Computed values

Calculations on Cu2GaAlO4 in P2/m with r2SCAN yield a shear modulus of 77 GPa and a modulus of elasticity in tension of 201 GPa.

With r2SCAN, we obtain for RuIr2Si2 in P-3m1 a shear modulus of 109 GPa and a modulus of elasticity in tension of 285 GPa.

With r2SCAN+U+rVV10, we obtain for V2NiS4 in P-3m1, no. 164 a shear modulus of 33 GPa and a modulus of elasticity in tension of 79 GPa.

Calculations on Al2AuTi in P4/mmm, no. 123 with r2SCAN yield a shear modulus of 50 GPa and a modulus of elasticity in tension of 134 GPa.

With r2SCAN, we obtain for Mg2CaSi2 in P4/mmm, no. 123 a shear modulus of 42 GPa and a modulus of elasticity in tension of 102 GPa.

With r2SCAN, we obtain for Al3FeMn2 in C2/m, no. 12 a shear modulus of 66 GPa and a modulus of elasticity in tension of 166 GPa.

Calculations on InHf6N in R-3, no. 148 with r2SCAN yield a shear modulus of 61 GPa and a modulus of elasticity in tension of 158 GPa.

Calculations on TiScN2 in R-3m, no. 166 with r2SCAN yield a shear modulus of 193 GPa and a modulus of elasticity in tension of 462 GPa.

Calculations on GaSiS3 in P-31m, no. 162 with r2SCAN+rVV10 yield a shear modulus of 21 GPa and a modulus of elasticity in tension of 54 GPa.

With r2SCAN, we obtain for Ta2Hf3Ge3 in P6_3/mcm, no. 193 a shear modulus of 70 GPa and a modulus of elasticity in tension of 183 GPa.

Calculations on InCuTi2 in I4/mmm, no. 139 with r2SCAN+rVV10 yield a shear modulus of 59 GPa and a modulus of elasticity in tension of 152 GPa.

With r2SCAN, we obtain for IrBa3O5 in P4/mmm, no. 123 a shear modulus of 51 GPa and a modulus of elasticity in tension of 132 GPa.